Computed values

Crystal  Symmetry  Theory  Electron density of states mass [m_e]  Effective density of conduction states at 300 K [per cm³]  Distance to the next conduction band [eV]  Hole mass [m_e]  Hole density of states mass [m_e]  Effective density of valence states at 300 K [per cm³]
Sr2OI2  Ibam, No. 72  r2SCAN+rVV10  0.52  9.4e+18  1.17  1.4  3.2  1.4e+20